Calculated properties

formula & symmetry & method & remark & calculated direct band gap [eV] \\
\hline
Ho₄O₇S₃Si₂ & I4₁/amd & r²SCAN & 4f levels left out & 3.07 \\